* diamond cubic Si (Fd-3m), Au on Si's site next to interstitial H, net spin 1 μB at charge +1 and 2 μB at charge 0: DD-r2SCAN + one-dimensional multiphonon theory with HSE06 coupling (remark: the spin is unsure; from an extrapolated curve; such values missed their lab check badly, and real capture can be far faster) hole capture cross-section σp at 300 K via direct multiphonon emission, defect charge q = 0 before capture 9.5e-15 cm²
* non-crystalline In–Ga–Zn oxide with [In]:[Ga]:[Zn] = 1:1:4, Zn atom (bonded to 4 O at 1.98 to 2.00 Å), quenched, defect-free, sample ID 1: r2SCAN with semicore states (remark: such values missed their lab check; a learned potential made the glass; the sign means little, as η is near 1) ⁶⁷Zn quadrupole coupling C_Q (eQV_zz/h) -16.4 MHz
* HN(CH3)2 adsorbed on Co/Si-terminated CoSi2(110): detailed balance with unit sticking on rev-vdW-DF2 (remark: this method missed its lab check on binding energies) desorption rate constant at 200 °C, log10(k/s⁻¹) 5.0, desorption rate constant at 300 °C, log10(k/s⁻¹) 7.1, desorption rate constant at 400 °C, log10(k/s⁻¹) 8.5
* alpha-quartz SiO2(0001) bearing 9.7 geminal silanol groups per square nanometer, C atom (in C3H10N, which has no bond to the surface; bonded to 3 H and C) of reacted HNEtMe (turned into C3H10N (with H from the slab, with no bond to the surface)), at a coverage of 0.70/nm²: r2SCAN on r2SCAN+rVV10 geometries (remark: other products may be lower) Bader effective charge of carbon in the ground state 0.07 e, q_Bader(C) with the core hole (hole charge included) -1.11 e, adsorbate's uptake of Bader electrons in response to core ionisation (overstates the charge transfer) 0.06
* an isolated pair of neutral B and Ni atoms, lowest electronic state found, positive if the Ni end is positive: scalar-relativistic r2SCAN electric dipole moment μ(r = 1.4 Å) 1.03 D
* amorphous TiO2 with 4.1 OH per nm², reaction C5H13O2Si* + H2O → C5H14O3Si + H* at a full inhibitor layer of trimethoxy(propyl)silane (bound by Si(nPr)(OMe)3 + H* → SiC5H13O2* + CH4O; 2.0 per nm²), 1.46 nm² cell: rev-vdW-DF2//r2SCAN+rVV10 (remark: r2SCAN+rVV10 missed its lab check on layers' densities and losses; one patch of a glass that a learned potential made; the reference surface relaxed to a lower form) surface reaction barrier starting from the adsorbed state 1.45 eV, apparent barrier (transition state vs. separated reactants) 0.70 eV, reaction energy before product desorption, relative to the separated reactants 0.08 eV, ΔE, separated reactants → separated products 1.03 eV, ΔE_des (gaseous product) 0.95 eV
* non-crystalline Ga-Zn oxide of metal composition Ga:Zn = 1:1, O atom (neighbours Ga at 1.84 Å (which has 3 O), Ga at 1.87 Å (4 O), Zn at 1.94 Å (3 O); 2.91 Å from the defect) at an O vacancy (charge +1; the missing O was bonded to 2 Ga and 2 Zn; nearest metals Ga at 1.9 Å, Zn at 1.9 Å, Zn at 2.5 Å, Zn at 3.0 Å and Ga at 3.1 Å): HSE06 on r2SCAN geometries (remark: a learned potential made the glass; this form is never the stable one in HSE06) s-orbital spin population in the atom's PAW sphere 0.011 electrons, p-electron spin moment of the atom within its PAW sphere 0.040 electrons
* rhombohedral indium monoselenide, Ru_i center: G₀W₀@r2SCAN + r2SCAN+rVV10 relaxation energies (remark: a lower state may be missing; less sure for a partly filled d or f shell; not converged with the cell's size; not checked against measurements) trap level Et − Ev (+/0) 0.32 eV
* aqueous conversion of [Cu(C2H4N4)(OH)] (linear, singlet, ligand bound by 1 ring N, protonated at ring N) to [Cu(C2H3N4)(H2O)] (linear, singlet, ligand bound by 1 ring N), balanced by liquid water; ligand, in any protonation state: 3-amino-1,2,4-triazole: LC-ωPBE-D3(BJ)/SMD//B3LYP-D4 with no outer waters (remark: not checked against measurements) standard Gibbs energy difference (products − reactants) at 25 °C 20.4 kJ/mol
* amorphous InGaZnO4 cooled from the melt at 270 K/ps, In atom (bonded to 5 O; 3.99 Å from the defect) at an O vacancy (charge 0; the missing O was bonded to 2 In and 1 Zn; nearest metals Zn at 1.7 Å, In at 1.8 Å, In at 2.3 Å, Ga at 3.2 Å and Ga at 3.2 Å): DFT-r2SCAN (remark: not checked against measurements; a learned potential made the glass; with the core hole its sign may differ) In 1s binding energy shift in the initial-state approximation, relative to the In mean in the pristine film -0.11 eV, In 1s binding energy shift without final-state effects, relative to the same atom in the absence of the defect -0.01 eV
* wurtzite GaN (P63mc), Co on Ga's site, in its lowest form at each charge: DFT-r2SCAN (remark: not checked against measurements) algebraically smallest eigenvalue of Pij, the elastic dipole tensor, in the 0 charge state (positive if the crystal expands) -0.6 eV, intermediate eigenvalue of the elastic dipole tensor in charge state 0 (positive for lattice expansion) -0.3 eV, maximum eigenvalue of the elastic dipole tensor Pij for q = 0 (positive = expansive) 0.7 eV
* wurtzite AlN with B on 16.7% of the cation sites, (0001) film at -2% biaxial strain, one quasi-random Al40B8N48 cell, uniform polarization reversal through the layered hexagonal structure: DFT-r2SCAN ferroelectric polarization Ps along c, half of the total reversal 2P_s 151.0 μC cm⁻²